{"compound": "monoclinic Ga2HgCl8", "space_group": "C2/m", "method": "r²SCAN+rVV10", "Hg 5d PDOS per atom integrated over occupied states": 10, "occupied Hg 5d band centre relative to the VBM [eV]": -5.06, "Ga 4s PDOS per atom integrated over occupied states": 0.9, "occupied Ga 4s band centre relative to the VBM [eV]": -7.74, "Ga 4p PDOS per atom integrated over occupied states": 1.5, "Cl 3p PDOS per atom integrated over occupied states": 5.4}